First-principles data

amorphous In-Ga oxide (In:Ga = 1:1), O atom (bonded to 2 In and 1 Ga; 3.64 Å from the defect) at an O vacancy with one H 3.2 Å away (charge -1; as H on metal; the missing O was bonded to 3 In and 1 Ga; the metals nearest to the vacant site are Ga at 1.7 Å, In at 1.8 Å, In at 2.5 Å, Ga at 3.6 Å and Ga at 3.7 Å)
functional: LAK on r2SCAN geometries
remark: such values missed their lab check; a learned potential made the glass; metals trap two of the electrons, and in HSE06 such forms are almost never as stable as charge +1
¹⁷O NMR quadrupolar coupling parameter C_Q: 4.68 MHz